DFT results

DFT (PBEsol) gives ordered Cd0.5Zn0.5Se0.875Te0.125 (space group Pmm2, No. 25) (+1.5% shear strain between [001] and [100]) a hole mass (harmonic mean over directions) of 0.176 m_e, an energy relative to the unstrained cell of 0.494 meV/atom and a shear stress of 0.416 GPa.
DFT (PBEsol) gives CdBeSeTe (space group R3m) a lowest optical phonon at the zone centre (negative if imaginary) of 46.11 cm⁻¹.